According to DFT-r2SCAN, interstitial H at the Σ3 (112)[1-10] symmetric tilt grain boundary in CsCl-type RuAl (one solute atom per 0.87 nm²) (remark: not checked against measurements; the host has moments that may be an artifact) has a segregation energy from an interstitial site in bulk RuAl (negative if bound) (most stable site) of -0.28 eV.